Simulation summary

formula; space group; functional; excess enthalpy over a mechanical mixture of Pca21 PdGeS and Pca21 PdGeSe [meV per atom]
Ge4Pd4SSe3; P1, No. 1; r²SCAN; 6.545